Calculated properties

formula, method, result
substitutional scandium impurity on a host site 4.5 Å below the stepped (211) face of rhodium, rev-vdW-DF2, height of Sc above the clean surface's top atoms -4.53 Å; displacement of Sc from the lattice site 0.02 Å; distance from Sc to the nearest Rh 2.70 Å; Bader charge of Sc 1.43 e; largest displacement of a host atom 0.07 Å
substitutional scandium impurity on a host site 0.8 Å below the stepped (10-15) face of ruthenium, rev-vdW-DF2, height of Sc above the clean surface's top atoms -0.25 Å; displacement of Sc from the lattice site 0.55 Å; distance from Sc to the nearest Ru 2.73 Å; Bader charge of Sc 1.39 e; largest displacement of a host atom 0.07 Å